Calculated properties

| formula | symmetry | functional | remark | formation energy [eV/atom] | experimental value |
|---|---|---|---|---|---|
| Ni₃S₄ | Fd3̄m | rev-vdW-DF2 | - | -0.5 | formation enthalpy -301.2 kJ/mol (298 K) |
| K₂Mn(SO₄)₂·2H₂O | P1̄ | optB88-vdW | - | -1.6 | K2Mn(SO4)2(H2O)2 (phase not stated): formation enthalpy -743.7 kcal/mol, or -1.697 eV/atom (298 K) |
| calciotantite (CaTa₄O₁₁) | - | rev-vdW-DF2 | - | -3.1 | - |
| K₂Sn₂S₅ | C2/c | BLYP | - | -0.8 | - |
| CoP₃ skutterudite | - | r2SCAN-L | - | -0.5 | formation enthalpy -65 kcal/mol (298 K) |
| matlockite-type BaClF | P4/nmm | r2SCAN | - | -3.6 | - |
| B19 MoPt | - | revPBE | - | -0.3 | - |
| alpha-BaZn₂As₂ | - | SCAN | - | -0.8 | - |
| Na₂In₂GeS₆ | Cc | revTPSS | - | -0.8 | - |
| SrTa2O6 | Pnma | PBE+D3 | - | -3.1 | - |
| defect chalcopyrite HgGa2Se4 | I-4 | MS2 | - | -0.5 | - |
| 1T-CrTe₂ | P3̄m1 | r2SCAN+D3 | D3 may have made this false | -0.4 | - |